DFT-r2SCAN predicts that a (100) film of BaPtAuBi$_2$ (around 10 Å in thickness, indices relative to the ordered structure's axes, outermost Bi exchanged for P) has a density of states within about 0.2 eV of the Fermi level of 0.386 states/eV per atom.

DFT-PBEsol gives the (100) surface of Co$_3$Pd (space group I4/mmm, #139) (5.4 Å thick) a density of states within about 0.2 eV of the Fermi level of 1.492 states/eV per atom, a spin polarisation near the Fermi level of -80.75 % and a largest spin moment on one atom of 1.980 μB.

DFT-PBEsol gives the (100) surface of Ir$_2$Rh (space group I4/mmm, #139) (5.4 Å thick) a density of states within about 0.2 eV of the Fermi level of 1.915 states/eV per atom.

DFT-PBEsol predicts that Rb2NbBr2I4 (space group C2/m) (remark: doubtful: a missing or small moment may come from starting with too little spin, or none) has a density of states within about 0.2 eV of the Fermi level of 0.987 states/eV per atom.

vdW-DF2 gives the (010) surface of Ni$_3$Cu (space group C2/m, #12) (7.4 Å thick) a density of states within about 0.2 eV of the Fermi level of 1.292 states/eV per atom, a spin polarisation near the Fermi level of -71.07 % and a largest spin moment on one atom of 0.635 μB.

optB88-vdW gives the (001) surface of MnFe3Ni2 (space group C2/m) (5.2 Å film) a density of states within about 0.2 eV of the Fermi level of 0.916 states/eV per atom, a spin polarisation near the Fermi level of -47.04 % and a largest spin moment on one atom of 3.573 μB.

r²SCAN+D3(BJ) predicts that Mg2YPd4Al (space group R-3m) has a density of states within about 0.2 eV of the Fermi level of 0.385 states/eV per atom.

v2-sregTM gives the (10$\bar{1}$0) surface of La$_2$Rh$_3$Zn (space group P6$_3$/mmc, #194) (14.5 Å thick) a density of states within about 0.2 eV of the Fermi level of 0.692 states/eV per atom.

BEEF-vdW predicts that the (11-20) surface of YZr2N3 (space group P-3m1) (9.8 Å film) has a density of states within about 0.2 eV of the Fermi level of 0.392 states/eV per atom.

DFT-PBEsol predicts that the (010) surface of Mn$_2$Co$_3$Si (space group Cmmm, #65) (6.0 Å thick) has a density of states within about 0.2 eV of the Fermi level of 0.913 states/eV per atom, a spin polarisation near the Fermi level of 16.76 % and a largest spin moment on one atom of 3.378 μB.

DFT-HSE06 gives Au$_5$Zn$_2$Ga$_2$ (space group C2/m, #12) a density of states within about 0.2 eV of the Fermi level of 0.232 states/eV per atom.

DFT-PBEsol gives a (0001) film of RhPd (~9 Å thick ({0001} of the parent hexagonal lattice)) a density of states within about 0.2 eV of the Fermi level of 1.666 states/eV per atom.

r²SCAN+SOC predicts that the (010) surface of Ag$_5$Sn (space group C2/m, #12) (8.8 Å thick) has a density of states within about 0.2 eV of the Fermi level of 0.239 states/eV per atom.

DFT-r2SCAN gives CaMgPt$_2$Al$_2$ (space group P$\bar{3}$m1, #164) a density of states within about 0.2 eV of the Fermi level of 0.378 states/eV per atom.

DFT-HSE06 gives the (10$\bar{1}$0) surface of MgScPt (space group P$\bar{6}$2m, #189) (12.3 Å thick) a density of states within about 0.2 eV of the Fermi level of 0.569 states/eV per atom.

r²SCAN+SOC gives the (001) surface of ScPtIn$_2$ (space group Cmcm, #63) (3.8 Å thick) a density of states within about 0.2 eV of the Fermi level of 1.345 states/eV per atom.

DFT-HSE06 gives the (110) surface of PtGaGe (space group F-43m) (4.2 Å film) a density of states within about 0.2 eV of the Fermi level of 0.301 states/eV per atom.

DFT-HSE06 gives the (010) surface of NiCu$_5$Al$_4$ (space group Cm, #8) (6.1 Å thick) (remark: doubtful) a density of states within about 0.2 eV of the Fermi level of 0.396 states/eV per atom.

vdW-DF3-opt1 gives the (001) surface of AgInBi (space group Immm, #71) (5.9 Å thick) a density of states within about 0.2 eV of the Fermi level of 0.822 states/eV per atom.

DFT-HSE06 gives the (100) surface of Ta$_4$Cr (space group I4/m, #87) (7.2 Å thick) a density of states within about 0.2 eV of the Fermi level of 0.780 states/eV per atom.

DFT-r2SCAN gives the (110) surface of Hf4ZrC5 (space group I4/m) (5.2 Å film) a density of states within about 0.2 eV of the Fermi level of 0.106 states/eV per atom.

TASK gives TaNiAl$_2$ (space group P4/mmm, #123) a density of states within about 0.2 eV of the Fermi level of 0.415 states/eV per atom and a mean Fermi velocity of 4.793 10⁵ m/s.

DFT-r2SCAN predicts that Co2Zn2Ga (space group P4/mbm) has a density of states within about 0.2 eV of the Fermi level of 0.379 states/eV per atom, a shear modulus (Hill average) of 61.76 GPa, a Young's modulus (Hill average) of 162.5 GPa, an elastic constant C11 of 234.4 GPa, an elastic constant C12 of 148.3 GPa and an elastic constant C13 of 98.87 GPa.

DFT (LDA) predicts that the (0001) surface of Pt$_3$In (space group P6$_3$/mmc, #194) (11.5 Å thick) has a density of states within about 0.2 eV of the Fermi level of 0.936 states/eV per atom.

DFT-HSE06 gives Ag6Cu (space group R-3m) a density of states within about 0.2 eV of the Fermi level of 0.235 states/eV per atom.

DFT-PBEsol gives Au$_5$Cu$_4$Ge (space group P4/mmm, #123) a density of states within about 0.2 eV of the Fermi level of 0.293 states/eV per atom, an elastic constant C11 of 155.5 GPa, an elastic constant C12 of 144.1 GPa, an elastic constant C13 of 151.9 GPa, an elastic constant C33 of 150.7 GPa and an elastic constant C44 of 44.34 GPa.

r²SCAN+rVV10 gives MoRh3Al2 (space group P4/mmm) a density of states within about 0.2 eV of the Fermi level of 0.342 states/eV per atom.

r²SCAN+rVV10+SOC predicts that YGeBi (space group Cmcm, #63) has a density of states within about 0.2 eV of the Fermi level of 0.314 states/eV per atom.

HSEsol gives a (11-20) film of Ti$_2$O$_3$ (around 8 angstroms thick, outermost oxygen swapped out for selenium) a density of states within about 0.2 eV of the Fermi level of 0.373 states/eV per atom.

DFT-r2SCAN gives the (110) surface of Zr$_4$AuIn$_3$ (space group P4/mmm, #123) (11.0 Å thick) a density of states within about 0.2 eV of the Fermi level of 0.882 states/eV per atom.

DFT-PBEsol gives a (001) film of MoCo$_2$ (~8 Å thick ({0001} of the parent hexagonal lattice)) a density of states within about 0.2 eV of the Fermi level of 1.292 states/eV per atom, a spin polarisation near the Fermi level of -19.19 % and a largest spin moment on one atom of 0.958 μB.

DFT-PBEsol gives the (010) surface of Sr3In4Al2 (space group C2/m) (4.9 Å film) a density of states within about 0.2 eV of the Fermi level of 0.567 states/eV per atom.